DFT results

We ran HSE06 hybrid DFT on an N vacancy with added H near the interface of Si3N4 on the polar faces of GaN (1.2 Å into the amorphous Si3N4 from interface 1, the Ga face, (0001), of GaN against Si3N4) (remark: one site in one model; a metastable level; this method missed its lab check) and found that its transition level above valence band of GaN (+1/0) is 1.82 eV.

When an O vacancy with 2 N in place of 2 O beside it near the interface of SiO2 on the polar faces of GaN (0.7 Å deep in a-SiO2 on Ga-face GaN (0001), interface 1) is calculated with HISS (remark: one site in one model; a metastable level in HSE06; involves a charge at which two N have bonded as N2 or its anion; the defect moves or rebonds away from this site; includes a wider rearrangement of the stack; the same calculation in HSE06 missed its lab check), the transition level above valence band of GaN (+2/+1) is 0.67 eV.

When N on O's site near the interface of Al2SiO5 on GaN(0001) (0.8 Å into the amorphous Al2SiO5 from interface 1, the Ga face, (0001), of GaN against Al2SiO5, at a site bonded to 2 Al + 1 Ga) is calculated with TASK (remark: one site in one model; the same calculation in HSE06 missed its lab check), the transition level above valence band of GaN (0/-1) is 1.67 eV.